Calculated properties

bare GaN (10-10) substrate, C atom (in C4H10AlO; bonded to 3 H and C; one of 2 alike) of reacted AlMe2(OiPr) (split into C4H10AlO (on Ga and N) and CH3 (on Ga)), surface concentration Γ = 1.01 nm⁻² by r2SCAN+rVV10 (remark: other products may be lower) -> interatomic distance between bonded C and H atoms 1.09 Å, d_C-C 1.51 Å, height z (z = 0 at the top heavy atom of the adsorbate-free surface) 3.1 Å
wurtzite AlN (P63mc), Ca on Al's site next to interstitial H, charge +1, spin 1/2, about C1 symmetry, nucleus: Ca with 5 N at 2.17 to 2.86 Å, part of the defect, 2.24 Å from the atom with the most spin by DFT-HSE06 -> ⁴³Ca quadrupolar coupling constant C_Q -3.76 MHz, EFG asymmetry parameter η 0.29, ∫(ρ↑ − ρ↓) dV over the atom's Voronoi cell 0.049 electrons, N_s↑ − N_s↓ in the atom's PAW sphere 0.009 electrons, p contribution to the site's PAW-sphere spin magnetisation 0.011 electrons, integrated d spin density inside the atomic PAW sphere 0.033 electrons